Calculated properties

With SevenNet-0+D3(BJ) (machine-learned potential), we obtain for LuRbSe₂ (R-3m) (+1.5% uniaxial strain along [0001]) an elastic strain energy of 1.225 meV/atom and an applied uniaxial stress (σ > 0 for tension) of 0.909 GPa.